Computed values

- amorphous InGaZnO₄ with a low mass density of 5.24 g cm⁻³, In atom (bonded to 6 O at 2.10 to 2.33 Å), defect-free, quenched sample 2: LAK on r2SCAN geometries (remark: such values missed their lab check, which had only other elements; a learned potential made the glass; the sign means little, as η is near 1) C_Q(¹¹⁵In) 52 MHz